Computed values

r2SCAN+U+rVV10 gives NpCu2Cl6 [P21/c] a sizes of spin moments (with spin-orbit coupling, Np) of 2.74 μB and a net spin moment (with spin-orbit coupling) of 2.87 μB per formula unit.